Simulation summary

With PET-OMAD-S (machine-learned potential), we obtain for InGeP (P3m1) (remark: without LO-TO splitting) a top optical phonon of 264 cm⁻¹.
Calculations on W2FePt9 (No. 123) with r2SCAN yield a transverse speed of sound in a polycrystal of 2.132 km/s and an elastic Debye temperature of 288.6 K.
With PET-OMat-S (machine-learned potential), we obtain for Nb5Ni (No. 123) an energy of formation of -0.02 eV per atom.
With PET-OMat-S (machine-learned potential), we obtain for Hf2MnNi3 (R-3m) an elastic constant C44 of 51.18 GPa, a Poisson's ratio (Hill average) of 0.309, a longitudinal speed of sound in a polycrystal of 4.476 km/s, a transverse speed of sound in a polycrystal of 2.352 km/s and an elastic Debye temperature of 323.7 K.
With SevenNet-l3i5 (machine-learned potential), we obtain for ordered MnAl0.5Ga0.5 (No. 123) a lowest optical phonon at the zone centre (negative if imaginary) of 188.0 cm⁻¹.
Calculations on AuSn (No. 123) with rVV10 yield a density of states within about 0.2 eV of the Fermi level of 0.464 states/eV per atom and a mean Fermi velocity of 11.13 10⁵ m/s.
With r2SCAN, we obtain for Ti5Ir (No. 12) an energy of formation of -0.38 eV per atom.
With PBEsol, we obtain for InAl2As3 (No. 44) (+2% uniaxial strain along [001]) a lattice constant a of 4.081 Å, a lattice constant b of 12.24 Å, a lattice constant c of 5.928 Å, a density of 4.415 g/cm³, a mean distance to the nearest neighbour of 2.487 Å and a shortest distance from As to its first shell of neighbours of 2.458 Å.
Calculations on ordered Hg0.125Cd0.375Zn0.5Te (No. 160) (+3.6% shear strain between [0001] and [1-100]) with PBEsol yield a hole mass (harmonic mean over directions) of 0.131 m_e, an energy relative to the unstrained cell of 2.061 meV/atom and a shear stress of 0.589 GPa.
With r²SCAN+D3(BJ), we obtain for PN2Cl5 (No. 1) (remark: doubtful) a mean electron mass of 3.15 electron masses.
With B1WC, we obtain for As4N6O (No. 58) a computed band gap of 3.85 eV.
With PBEsol, we obtain for CoPd (No. 166) (at 12 GPa) a computed band gap of 0.00 eV. When Pd0.5Co0.5 (alloy) at ambient pressure is measured, the band gap is 0 eV (metallic, no gap).
With PBEsol, we obtain for CrAu2 (I4/mmm) (+2.4% uniaxial strain along [001], other dimensions held) (remark: doubtful) a magnetocrystalline anisotropy (positive for an easy axis) of 0.113 meV/atom and a magnetocrystalline anisotropy per volume (positive for an easy axis) of 1.096 MJ/m³.
With optB88-vdW, we obtain for hafnium monosilicide (No. 65) an energy of formation of -0.45 eV per atom. When HfSi (Pnma) is measured, the formation enthalpy is -142 kJ/mol (298 K).
Calculations on ordered In0.2Al0.8P0.8As0.2 (No. 82) with HSE06 (remark: doubtful) yield a mean electron mass of 0.32 electron masses.
Calculations on Sc6O3N2 (No. 12) with vdW-DF3-opt2 yield a computed band gap of 0.00 eV.
With LDA, we obtain for Ti3Rh4Ni (No. 123) (remark: doubtful: it includes the strain energy of another functional's geometry) an energy of formation of -0.63 eV per atom.
With r2SCAN, we obtain for Zr3CuP (No. 63) an energy of formation of -0.67 eV per atom.
With r2SCAN, we obtain for In6AlAsP2Sb4 (Cm) (remark: doubtful: the gap is so narrow that the bands may be inverted) a hole mass (harmonic mean over directions) of 0.059 m_e.
With PBEsol, we obtain for Au8In (No. 139) (-0.75% uniaxial strain along [110]) (remark: doubtful) a density of states within about 0.2 eV of the Fermi level of 0.331 states/eV per atom.
With MGGAC, we obtain for tin dioxide (No. 4) a computed band gap of 3.02 eV. Experimentally, SnO2 (tetragonal) has a band gap of 3.6 eV (bulk value).
With PET-OMat-S (machine-learned potential), we obtain for La4PdPt3Si4 (No. 5) a volume of 22.4 Å³ per atom.
With PBEsol, we obtain for Ti3Pd2PtIn3 (No. 189) a net moment of 0.13 μB per atom.
With LDA, we obtain for scandium pyrogermanate (No. 15) (on the lattice of Al2Ge2O7) (remark: doubtful) a hole mass (harmonic mean over directions) of 2.263 m_e.